Crystal & Theory & Remark & Reaction energy for separately adsorbed reactants and products [eV] \\
\hline
conversion of adsorbed CH₃ and adsorbed oxygen into adsorbed CH₂ and adsorbed OH on Ru(101̄1) & rev-vdW-DF2 & not checked against measurements & 0.31 \\